compound; symmetry; system; theory; remark; electron-wind coefficient K = Z*_wind ρ for current along the jump (negative for a push along the electron flow) [μΩ·cm]
Ru; P63/mmc; jump of one solute Cu atom into a neighboring Ru vacancy, 2.7 Å jump with fractional vector 1, 1, 0; PBEsol + a wind-force scattering model; "the same calculation in r2SCAN missed its lab check; the calculated sign isn't robust; its sign is often wrong in transition metals"; 1